compound; symmetry; method; remark; result
CrPbSTe; R3m; MACE-MPA-0 (machine-learned potential); "not the ground state; doubtful: it relaxed to a cell whose proportions differ from the given one's by over 8%"; "isotropic shear modulus μ (Hill approximation) 8.80 GPa; Young's modulus (Voigt–Reuss–Hill average) 24.69 GPa; C11 67.44 GPa; C12 25.81 GPa; C13 35.56 GPa; C33 51.74 GPa"
AgYS2; R-3m; PBE; -; "isotropic shear modulus μ (Hill approximation) 12.43 GPa; Young's modulus (Voigt–Reuss–Hill average) 35.03 GPa; Poisson's ratio (Voigt–Reuss–Hill average) 0.409"
SrTiN2; P4/nmm; MACE-MPA-0 (machine-learned potential); -; "isotropic shear modulus μ (Hill approximation) 40.97 GPa; Young's modulus (Voigt–Reuss–Hill average) 109.7 GPa; C11 152.3 GPa; C12 136.3 GPa; C13 60.52 GPa; C33 203.7 GPa"
CdHgZnTe3; P3m1; Stillinger-Weber (force field); -; "isotropic shear modulus μ (Hill approximation) 17.89 GPa; Young's modulus (Voigt–Reuss–Hill average) 47.56 GPa; C11 76.39 GPa; C12 36.23 GPa; C13 30.93 GPa; C33 70.35 GPa"
HgZn2S2Se; P3m1; Stillinger-Weber (force field); -; "isotropic shear modulus μ (Hill approximation) 30.61 GPa; Young's modulus (Voigt–Reuss–Hill average) 81.10 GPa; C11 116.5 GPa; C12 55.65 GPa; C13 54.39 GPa; C33 133.4 GPa"
Mo6GaAl; Pm-3; MACE-MPA-0 (machine-learned potential); -; "isotropic shear modulus μ (Hill approximation) 105.1 GPa; Young's modulus (Voigt–Reuss–Hill average) 279.3 GPa; C11 459.0 GPa; C12 178.6 GPa; C44 86.53 GPa; Poisson's ratio (Voigt–Reuss–Hill average) 0.329"
Al3PAs2; Cm; PET-MAD-S 1.6+D3(BJ) (machine-learned potential); -; "isotropic shear modulus μ (Hill approximation) 42.71 GPa; Young's modulus (Voigt–Reuss–Hill average) 107.3 GPa; highest Gamma-point phonon wavenumber of the calculated cell 416.0 1/cm; energy per atom referenced to the Imm2 atomic arrangement 2.137 meV per atom"
PdCdP4; Pc; PET-MAD-S 1.6 (machine-learned potential); -; "isotropic shear modulus μ (Hill approximation) 31.44 GPa; Young's modulus (Voigt–Reuss–Hill average) 82.91 GPa; Poisson's ratio (Voigt–Reuss–Hill average) 0.318; polycrystalline P-wave velocity 4.771 km/s; transverse wave speed c_T in a polycrystalline solid 2.463 km/s; Θ_D (elastic) 311.5 K"